Computed values

LiBa₄Bi₃O₁₂ (lithium barium bismuth oxide) (Im3̄m, cubic) by r2SCAN meta-GGA -> median photon energy of the optical transitions 7.126 eV
CdSc₂SnO₆ (cadmium scandium tin oxide) (R3, rhombohedral), under uniaxial strain of +1% in the [0001] direction by r2SCAN meta-GGA -> median photon energy of the optical transitions 8.275 eV, E(ε) − E(0) 0.597 meV per atom, uniaxial stress σ (positive in tension) 1.760 GPa
cubic Ag₃PO₄, ε_biax = +2.25% in the (001) plane, all other strains zero by DFT (PBEsol) -> median photon energy of the optical transitions 6.211 eV, E(ε) − E(0) 7.079 meV per atom, average in-plane stress (tensile positive) 3.966 GPa
Al4CO4 (Cmc21), +1% uniaxial strain along [100] by HSE06+BSE -> median photon energy of the optical transitions 8.488 eV
BaMg3Ge8O20 (Pm) by r2SCAN meta-GGA -> median photon energy of the optical transitions 10.90 eV
ordered CdS₀.₈Se₀.₂ (I4/m, tetragonal), under uniaxial strain of +1% in the [001] direction by r2SCAN meta-GGA -> median photon energy of the optical transitions 4.843 eV, E(ε) − E(0) 0.550 meV per atom, uniaxial stress σ (positive in tension) 0.990 GPa
Br1 C1 N1 (I4mm, tetragonal), P = 2 GPa by HSE06+BSE -> median photon energy of the optical transitions 7.080 eV
Sn₃PbO₈ (tin lead oxide) (Pm, monoclinic), ε_biax = +2% in the (001) plane, all other strains zero by DFT (PBEsol) -> median photon energy of the optical transitions 5.752 eV, E(ε) − E(0) 8.600 meV per atom, average in-plane stress (tensile positive) 5.751 GPa
2H-AgAlO₂, (112̄0) biaxial strain, ε = +2.4% by r2SCAN meta-GGA -> median photon energy of the optical transitions 5.070 eV, E(ε) − E(0) 15.90 meV per atom, average in-plane stress (tensile positive) 9.459 GPa
BaGeAs2O8 (C2/m) by r2SCAN meta-GGA -> median photon energy of the optical transitions 10.79 eV
O3 S1 (P6₃22, hexagonal) by TASK -> median photon energy of the optical transitions 6.460 eV
post-perovskite MgGeO3 (Cmcm), +1% biaxial strain in the (100) plane by DFT (PBEsol) -> median photon energy of the optical transitions 9.989 eV, E(ε) − E(0) 2.338 meV per atom, average in-plane stress (tensile positive) 4.319 GPa
Ag1 Ga1 O1 S1 (P1, triclinic), ordered, space group P1, 55% unlike pairs by TASK (remark: doubtful: a label or description may not fit the structure that was computed) -> median photon energy of the optical transitions 7.696 eV
TlYbF₃ (thallium ytterbium fluoride) (Pm3̄m, cubic), cell parameters taken from CsYbF₃ by HSE06+BSE -> median photon energy of the optical transitions 7.044 eV
PbS (Amm2) by r2SCAN+rVV10 -> median photon energy of the optical transitions 3.396 eV
N2 O6 Sb1 Sr4 Ta1 (Amm2, orthorhombic) by DFT (PBEsol) -> median photon energy of the optical transitions 7.547 eV